## AlB3N4, sheet
rVV10 results
remark: doubtful: it includes the strain energy of another functional's geometry
enthalpy of mixing from the two-dimensional end members BN and AlN of the same structure type: 262.7 meV per atom

## AlBN2, ultrathin sheet
LDA results
remark: doubtful: the cell and its end members may not have kept one structure
enthalpy of mixing from the two-dimensional end members BN and AlN of the same structure type: 285.3 meV per atom